Formula  Case  Theory  Remark  ¹⁷O quadrupole coupling constant (C_Q) [MHz]  Electric-field-gradient (EFG) asymmetry η
InGaZnO4 in the amorphous phase  O atom (neighbours Ga at 1.81 Å (which has 4 O), Zn at 1.86 Å (3 O), Zn at 2.03 Å (4 O); 3.14 Å from the defect) at an O vacancy (charge 0; the missing O was bonded to 1 In, 1 Ga and 1 Zn; nearest metals In at 1.6 Å, Ga at 1.7 Å, Zn at 2.2 Å, Zn at 3.0 Å and Ga at 3.6 Å)  r2SCAN meta-GGA  such values missed their lab check; a learned potential made the glass  4.48  0.64